Q: What does DFT-r2SCAN give for Nb4WRh (P2/m)?
A: The volume is 16.9 Å³/atom.

Q: What does r2SCAN+rVV10 give for BaGa2Po4 (I422)?
A: The volume is 37.1 Å³/atom.

Q: What does DFT-r2SCAN give for Ca4CuAuN2 (Amm2)?
A: The volume is 19.4 Å³/atom.

Task: estimate the DFT-r2SCAN result for Ag2Mg2AsO6 (C2/m).
Answer: volume 12.1 Å³/atom

Q: What does DFT-r2SCAN give for NbAg2Zn3 (P4/mmm)?
A: The volume is 15.7 Å³/atom.

Task: estimate the DFT-r2SCAN result for Ta3CoRu2 (Cmmm).
Answer: volume 15.3 Å³/atom

Task: estimate the DFT-r2SCAN result for Sr2Zn4Ge3Bi (P-4m2).
Answer: volume 22.1 Å³/atom

Task: estimate the DFT-r2SCAN result for BaIrAgIn2 (P4/mmm).
Answer: volume 28.1 Å³/atom

Task: estimate the DFT-r2SCAN result for La2NiCu3Ga4 (P-4m2).
Answer: volume 18.1 Å³/atom

Task: estimate the DFT-r2SCAN result for LiSmEu2O4 (Pnma).
Answer: volume 14.2 Å³/atom

Task: estimate the DFT-r2SCAN result for YMnAu4 (P4/mmm).
Answer: volume 18.9 Å³/atom

Q: What does r2SCAN+U give for NaMn(CO3)2 (P-1)?
A: The volume is 10.4 Å³/atom.